First-principles data

amorphous Hf70Sc30 oxynitride with 50% N | r2SCAN+rVV10 (remark: a learned potential made the glass; this method failed its lab check; its conductivities tend to be low) | κ_AF at 300 K: 0.798 W/(m K) | thermal diffusivity (300 K): 0.329 mm²/s
a-Ge15S50Se35 | r2SCAN+rVV10 (remark: a learned potential made the glass; this method failed its lab check; its conductivities tend to be low) | k_AF (T = 600 K): 0.134 W/(m K)